Compound	Case	Theory	Remark	Initial-state Ga 1s core-level binding energy shift relative to the Ga average in the defect-free film [eV]	Ga 1s binding energy shift in the initial-state approximation, relative to the same atom without the defect [eV]
amorphous InGaZnO_x (In/Ga/Zn molar ratio 1/4/1)	Ga atom (bonded to 4 O and 1 H; to 4 O without the defect; 1.92 Å from the defect) at an O vacancy holding one H (charge -1; as H on metal; the missing O was bonded to 1 In and 2 Ga; nearest metals In at 1.8 Å, Ga at 1.8 Å, Ga at 2.4 Å, Ga at 3.2 Å and Ga at 3.3 Å)	r2SCAN	not checked against measurements; a learned potential made the glass; metals trap two of the electrons, and in HSE06 such forms are almost never as stable as charge +1; without the cell's charged background, about 0.2 eV higher per unit of positive charge; with the core hole its sign may differ	0.00	-0.06
amorphous InGaZnO_x (In/Ga/Zn molar ratio 2/3/1)	Ga atom (bonded to 4 O; 3.25 Å from the defect) at an O vacancy with one H 3.0 Å away (charge -1; as H on metal; the missing O was bonded to 2 Ga and 1 Zn; the metals nearest to the vacant site are Zn at 1.8 Å, In at 2.0 Å, In at 2.5 Å, Ga at 3.3 Å and Ga at 3.5 Å)	r2SCAN	not checked against measurements; a learned potential made the glass; metals trap two of the electrons, and in HSE06 such forms are almost never as stable as charge +1; includes a lasting rearrangement of the glass; without the cell's charged background, about 0.2 eV higher per unit of positive charge; with the core hole its sign may differ	0.46	-0.07